Calculated properties

Within DFT-PBE, InAg3O2 (R-3m) (remark: without LO-TO splitting) is found to have a top zone-centre optical mode of 463 cm-1.